Zr3Sc2N4 (space group P-3m1), (10-10) slab, d_slab = 11.1 Å by DFT-HSE06 (remark: doubtful: it includes the strain energy of another functional's geometry) => surface energy 2.57 J/m2
GaCuPt2 (space group I4/mmm), (100) slab, d_slab = 9.9 Å by PET-MAD-S 1.6 (machine-learned potential) => surface energy 1.84 J/m2